Computed values

According to r²SCAN+rVV10, C32H30Mn2N2O10 [P-1, no. 2] has a layer net moment of 0.00 μB per formula unit, a layer thickness between outermost nuclei of 11.75 Å, a layer spacing in the crystal of 6.49 Å and a shortest contact between layers of 1.75 Å. According to r²SCAN+rVV10 with HSE06 band edges, a Pr-on-Cd substitution in stannite Cu2CdGeTe4 (at the chemical potential limit most favorable to the defect) has a formation energy with Fermi level in mid gap of 1.64 eV. At the HSE06 level, a F–F defect pair (F_i–F_i) in diamond cubic Si shows a binding energy (positive if they attract) (Fermi level at the valence band's top) of -0.17 eV, a binding energy (positive if they attract) (Fermi level at mid-gap) of 0.93 eV, a binding energy (positive if they attract) (Fermi level at the conduction band's bottom) of 0.72 eV and a binding energy (positive if they attract) (between neutral defects) of 2.08 eV. At the r²SCAN+U level, BaCoO2 [P3121, no. 152] shows a net moment of 0.0 μB per atom. According to r²SCAN+rVV10, InSBr [P3m1, no. 156] has a layer strain when freed of 0.0 %, a layer spacing in the crystal of 6.15 Å and a shortest contact between layers of 3.82 Å. At the HSE06 level, diffusion of Al-site Mg via Al vacancies in θ-Al2O3 (charge state -4) (remark: this method missed its lab check) shows a migration barrier (along [0 1 0]) of 2.59 eV. At the r²SCAN level, the (10-10) NdAgPb surface [P63mc, no. 186] (outermost layer half a plane of Nd, subsurface AgPb) shows a surface energy of 1.2 J/m². According to r²SCAN+rVV10, the (100) surface of MgInBr3 [Pnma] (ending in In over Br, Br, Mg, In, Br, Br and Mg) has an empty surface states below conduction bottom of 0.33 eV and a tensile surface stress averaged over directions of 0.2 N/m. At the r²SCAN level, the (10-1) surface of FeRuO4 [P21/c] (ending in 2 O over FeRu) shows a filled surface states above valence top of 0.15 eV and a tensile surface stress averaged over directions of 1.0 N/m. According to PBE0, a vacancy–Sn defect pair (v_Ga–Sn_In) in InGaZnO4 [P2/m, no. 10] (ordered alloy) (remark: the host may rearrange around Sn_In–v_Ga(+1); the host may rearrange around v_Ga(0); v_Ga can rearrange into a lower defect) has a binding energy (positive if they attract) (Sn_In(+1) + v_Ga(0) → Sn_In–v_Ga(+1)) of -0.02 eV. At the r²SCAN with HSE06 band edges level, a Ca antisite on the Zn site in Ca5ZnO6 [C2/m, no. 12] (at the chemical potential limit most favorable to the defect) (remark: further charges may be stable; Its formation energy is below zero at every Fermi level, so either the crystal takes up this defect in bulk, or a competing phase that would limit it isn't listed) shows a formation energy with Fermi level at valence band top (charge 0) of -0.54 eV. At the r²SCAN with HSE06 band edges level, an Al-on-Ti substitution in TiSn7O16 [Immm, no. 71] (remark: further charges may be stable) shows a transition level above valence band (0/-1) of 0.94 eV and a transition level below conduction band (0/-1) of 2.45 eV. At the r²SCAN with HSE06 band edges level, a H-on-N substitution in α-Si3N4 (site 2a: 0 0 0.29) (remark: further charges may be stable) shows a transition level above valence band (+2/0) of 1.71 eV, a transition level below conduction band (+2/0) of 4.42 eV, a transition level above valence band (0/-1) of 4.25 eV, a transition level below conduction band (0/-1) of 1.88 eV, a transition level above valence band (-1/-2) of 4.32 eV and a transition level below conduction band (-1/-2) of 1.82 eV. At the r²SCAN with HSE06 band edges level, interstitial Pt in α-quartz SiO2 (at the chemical potential limit most favorable to the defect) (remark: further charges may be stable) shows a formation energy with Fermi level in mid gap of 5.19 eV. At the r²SCAN+rVV10 with HSE06 band edges level, a Se antisite on the Mo site in bulk Janus 2H-MoSeS (at the chemical potential limit most favorable to the defect) (remark: further charges may be stable) shows a formation energy with Fermi level at valence band top (charge +2) of 4.12 eV, a formation energy with Fermi level at valence band top (charge +1) of 3.82 eV, a formation energy with Fermi level at valence band top (charge 0) of 3.62 eV, a formation energy with Fermi level at valence band top (charge -1) of 4.33 eV and a formation energy with Fermi level at valence band top (charge -2) of 5.60 eV. According to DD-RSH-CAM, Mg on Ga's site in In3GaO6 [R-3] (site 3a at 0 0 0) (remark: further charges may be stable) has a transition level above valence band (+1/-1) of 1.31 eV and a transition level below conduction band (+1/-1) of 2.78 eV.